{"compound": "Ag3Mn3VS8", "space_group": "R-3m, no. 166", "method": "HSE06", "maximum local spin moment [μB]": 3.965}